Calculated properties

Calculations on Cl2IK in No. 194 with an independent-particle absorption spectrum (r²SCAN, shifted to HSE06's gap) yield a photon energy at which the absorption coefficient reaches 1 μm⁻¹ of 4.22 eV, an independent-particle electronic dielectric constant of 3.09, a variation of the optical absorption onset with polarisation of 1.24 eV and a calculated offset of the absorption edge above Eg of 1.57 eV.
Calculations on CdK2MgP2 in No. 72 with r²SCAN+rVV10 with independent particles and r²SCAN+rVV10's gap, where absorption reaches 1 per μm (remark: by direct transitions alone, 0.14 eV above the indirect gap) yield a photon energy at which the absorption coefficient reaches 1 μm⁻¹ of 1.76 eV.
With r²SCAN with independent particles and r²SCAN's gap, where absorption reaches 1 per μm, we obtain for monoclinic NiP2 in No. 15 (remark: by direct transitions alone, 0.05 eV above the indirect gap) a photon energy at which the absorption coefficient reaches 1 μm⁻¹ of 0.54 eV.
Calculations on cubic Br6Cs2Pd (gap: HSE06, wavelength: 589, thickness: 500) with r²SCAN with independent particles and HSE06's gap, where absorption reaches 1 per μm (remark: by direct transitions alone, 0.53 eV above the indirect gap) yield a photon energy at which the absorption coefficient reaches 1 μm⁻¹ of 2.17 eV.
Calculations on BaHf2SnO6 in R3m with r²SCAN with independent particles and HSE06's gap, where absorption reaches 1 per μm (remark: by direct transitions alone, 0.20 eV above the indirect gap) yield a photon energy at which the absorption coefficient reaches 1 μm⁻¹ of 4.56 eV.
Calculations on CaHgO2 in No. 166 with r²SCAN+rVV10 with independent particles and HSE06's gap, where absorption reaches 1 per μm (remark: by direct transitions alone, 0.66 eV above the indirect gap) yield a photon energy at which the absorption coefficient reaches 1 μm⁻¹ of 4.47 eV.
Calculations on As2HNa5 in No. 36 with r²SCAN with independent particles and r²SCAN's gap, where absorption reaches 1 per μm yield a photon energy at which the absorption coefficient reaches 1 μm⁻¹ of 1.00 eV.
Calculations on CsGeI3 in R3m with r²SCAN+rVV10 with independent particles and r²SCAN+rVV10's gap, where absorption reaches 1 per μm yield a photon energy at which the absorption coefficient reaches 1 μm⁻¹ of 1.00 eV.